Calculated properties

Rh(cyclo-CCHCHCHCH)(C2H4)2* → Rh(C2H4)2* + cyclo-CCHCHCHCH* on Rh(111) by harmonic transition-state theory on rev-vdW-DF2 (remark: this method missed its lab check on barriers; an adsorbate's ring lies on the surface, and has nearly left its metal; the saddle has no imaginary mode on a rigid slab) => log10(k_f/s⁻¹) at 200 °C 7.2, log10(k_f/s⁻¹) at 300 °C 8.2, log10(k_f/s⁻¹) at 400 °C 8.9
gaseous Ga(vinyl)3, name: trivinylgallium by G0W0@ωB97X-D3(BJ)//ωB97X-D3(BJ) (remark: not checked against measurements) => ionization energy of occupied level 8, counted from the highest, degenerate levels grouped 15.9 eV, ionization energy of occupied level 9, counted from the highest, degenerate levels grouped 18.7 eV, ionization energy of occupied level 10, counted from the highest, degenerate levels grouped 18.8 eV, ionization energy of occupied level 11, counted from the highest, degenerate levels grouped 23.9 eV, ionization energy of occupied level 12, counted from the highest, degenerate levels grouped 25.4 eV, ionization energy of occupied level 13, counted from the highest, degenerate levels grouped 25.5 eV
wurtzite-structure ZnO with 8.33% cation-site occupancy by scandium and 4.17% charge-compensating metal-site vacancies, stress-free, one quasi-random Zn42Sc4O48 cell by r2SCAN+rVV10 => effective number of nearest neighbors of Zn 4.0, mean Zn bond length 1.967 Å, effective number of nearest neighbors of Sc 4.1, mean Sc bond length 2.011 Å, effective number of nearest neighbors of O 3.8, mean O bond length 1.970 Å
(010)-oriented β-Ga2O3 with a hydroxylated surface, 5.8 terminal and 5.8 bridge-bonded OH per nm², reaction OH* + phenol → OPh* + H2O (surface group's replacement), 1.37 nm² cell by ωB97M-V//r2SCAN+rVV10 (remark: not checked against measurements; the barrier may be largely the molecule's release from another site) => E_a (relative to the adsorbed state) 0.70 eV, E_TS − E(separated reactants) -0.43 eV, backward barrier from the adsorbed products 0.27 eV, energetic span of the reaction path, desorption included (largest rise from any state to a later one) 0.88 eV
amorphous In-Ga-Zn oxide (In:Ga:Zn = 5:1:3), O atom (bonded to 3 In and 1 Zn at 2.08 to 2.29 Å), defect-free, quenched sample 5 by HSE06 on r2SCAN geometries (remark: such values missed their lab check; a learned potential made the glass) => C_Q(¹⁷O) 3.51 MHz
ferroelectric SrBi2Ta2O9, gallium substitutional on tantalum by HSE (remark: the host's gap is unsure) => transition level ε(2+/1+) measured down from the CBM 3.15 eV, transition level ε(1+/0) measured down from the CBM 2.72 eV, transition level ε(0/2-) measured from the VBM 1.05 eV, transition level ε(0/2-) measured down from the CBM 2.70 eV
aqueous-phase HF2⁻ attack cleaving the Zr–N linkage of the ZrF3-NH2 cluster representing an oxidized zirconium nitride surface, 3 further explicit waters, etchant at 1 mol/L, a path on which the metal first binds the new group by PBE0-D3(BJ)/SMD//B3LYP-D4 (remark: this method missed its lab check; the metal has fewer neighbors than in many solids, so may react far more easily than its film; the metal may hold too few waters; ωB97M-V's barriers on metals are below measured ones) => activation free energy at 25 °C (largest rise from the reactants or any earlier minimum) 46.9 kJ/mol, log10(k_Eyring/s⁻¹) per bond at 25 °C with 1 mol/L etchant 4.6
3C-GaP, arsenic substitutional on gallium, charge -1, spin 1/2, about C3v symmetry, nucleus: Ga with 4 P at 2.35 to 2.37 Å, 3.14 Å from the atom with the most spin, mean of 3 alike by DD-PBE0 on HSE06 geometries (remark: a mean over unlike nuclei or directions) => spin-up minus spin-down electron count in the atom's Voronoi cell 0.011 electrons
amorphous InGaZnO_x (In/Ga/Zn molar ratio 1/4/1), O atom (bonded to 1 In and 2 Ga; 3.37 Å from the defect) at interstitial H (charge -1; as a hydroxyl; nearest metals Zn at 2.4 Å, Ga at 2.5 Å, Zn at 2.6 Å, Ga at 2.6 Å and In at 3.1 Å) by r²SCAN (remark: not checked against measurements; a learned potential made the glass; metals trap two of the electrons, and in HSE06 such forms are almost never as stable as charge +1; includes a lasting rearrangement of the glass; without the cell's charged background, about 0.2 eV higher per unit of positive charge; with the core hole its sign may differ) => initial-state O 1s core-level binding energy shift relative to the O average in the defect-free film -0.28 eV, initial-state chemical shift of the O 1s XPS binding energy from the same atom's defect-free value 0.07 eV
monoclinic ZrO2 (P21/c), C on O's site, on the O site with 3 Zr neighbours at a mean 2.09 Å, net spin 0 μB at charge +6 and 1 μB at charge +5 by HISS (remark: it has rearranged away from the named sites; one charge is never the lowest (negative U); an unsure charge correction; the host also self-traps holes; such values missed their lab check) => emission linewidth at 0 K for hole capture by the +5 charge state 0.83 eV
Ti-O hydrolysis TS in water, Ti(OH)3-OTi(OH)3 cluster model of TiO2, 6 further explicit waters, in pure water, hydrolysis; at this point: Ti-O breaks by ωB97M-V/SMD//B3LYP-D4 => WBI of the Ti–O bond to the leaving group 0.04, central Ti atomic charge (IAO) 1.39 e, IAO partial charge of the leaving oxygen atom -0.69 e
interstitial H near the interface of Al2O3 on cation-terminated In0.5Ga0.5As(001), 4.4 Å into the amorphous Al2O3 from interface 1, the upper cation-terminated (001) face of In0.5Ga0.5As against Al2O3, bonded to 1 O at charge +1, bonded to 1 Al at charge -1, Fermi level at the VBM of In0.5Ga0.5As, against H2 molecules by HSE (remark: one site in one model; not converged with the cell's size; its depth differs with its charge; not checked against measurements) => E^f (q = +1) -1.44 eV
amorphous In-Zn mixed oxide with a molar In-to-Zn ratio of 1:3, In atom (bonded to 6 O; 3.99 Å from the defect) at an O vacancy holding one H (charge -1; as H on metal; the missing O was bonded to 3 In and 1 Zn; nearest metals In at 1.6 Å, In at 2.0 Å, Zn at 2.3 Å, In at 2.7 Å and In at 3.6 Å) by r²SCAN (remark: not checked against measurements; a learned potential made the glass; it may ionize in a larger cell; metals trap two of the electrons, and in HSE06 such forms are almost never as stable as charge +1; without the cell's charged background, about 0.2 eV higher per unit of positive charge; with the core hole its sign may differ) => initial-state In 1s core-level binding energy shift relative to the In average in the defect-free film -0.52 eV, initial-state chemical shift of the In 1s XPS binding energy from the same atom's defect-free value 0.05 eV
4H-SiC (P63mc), scandium–boron defect pair (Sc_Si–B_C), in its lowest form at each charge by DD-r2SCAN (remark: the pair may not be bound; not checked against measurements) => lowest eigenvalue of the elastic dipole tensor in charge state -2, with the Fermi level at the VBM (positive for lattice expansion) 17.9 eV, intermediate principal value of the elastic dipole tensor (positive = expansive) for charge state -2, Fermi level at the VBM 23.6 eV, P_max(q = -2, E_F = E_VBM), largest eigenvalue of the elastic dipole tensor (positive = expansion) 23.6 eV
N_O with added H near the a-Al2O3/a-In3GaZn2O8 interface, 2.4 Å into the amorphous In3GaZn2O8 from interface 1 by TASK (remark: one site in one model; the glass itself may hold the carrier; the passivant doesn't stay bonded at the defect; includes a wider rearrangement of the stack; its depth differs with its charge; the same calculation in HSE06 missed its lab check) => E(+6/+5) − E_V, with E_V of amorphous In3GaZn2O8 0.36 eV, E(+5/0) − E_V, with E_V of amorphous In3GaZn2O8 0.52 eV
Ir (Fm-3m), rhodium diffusing by the vacancy mechanism, on Ir's site, paired with a vacancy of Ir by r²SCAN (remark: this method missed its lab check on differences between solutes) => activation energy for diffusion including vacancy formation, thermal equilibrium vacancies 4.30 eV, activation energy of diffusion at a fixed vacancy concentration 2.65 eV